Computed values

orthorhombic titanium germanide (Ti7Ge) [Pnma, orthorhombic] was studied in r²SCAN (remark: the magnetic order is undecided), where its net magnetic moment equals 0.1 μB/atom.
Within r²SCAN, PbHg2F6 [Cmce] is found to have a net magnetic moment of 0.0 μB/atom.
Within r²SCAN, monoclinic copper iridium oxide (CuIrO3) [P2/m, monoclinic] is found to have a net magnetic moment of 0.0 μB/atom.
tetragonal LiSi2BN4 [I-4, tetragonal] was studied in r²SCAN, where its net magnetic moment equals 0.0 μB/atom.
tetragonal PtCs2I4Cl2 [P4_2/mnm, tetragonal] was studied in r²SCAN, where its net magnetic moment equals 0.0 μB/atom.
Within r²SCAN, orthorhombic iron cobalt boride (Fe3CoB3) [Pnma, orthorhombic] is found to have a net magnetic moment of 1.1 μB/atom.
Within r²SCAN, Ru2OsO6 [P42/mnm] is found to have a net magnetic moment of 0.0 μB/atom.
Within r²SCAN, orthorhombic intermetallic Ca3Ag4Au3 [Pnma, orthorhombic] is found to have a net magnetic moment of 0.0 μB/atom.
Within r²SCAN+U+rVV10, monoclinic FeBrCl2 [C2/c, monoclinic] is found to have a net magnetic moment of 0.0 μB/atom.
triclinic barium lanthanum niobium oxide (Ba3LaNb3O12) [P-1, triclinic] was studied in r²SCAN, where its net magnetic moment equals 0.0 μB/atom.
trigonal tantalum osmium carbide (Ta27Os18C26) [P3, trigonal] was studied in r²SCAN, where its net magnetic moment equals 0.0 μB/atom.
Within r²SCAN+U, rhombohedral iron oxyhydroxide (FeO(OH)) [R3m, rhombohedral] is found to have a net magnetic moment of 0.0 μB/atom.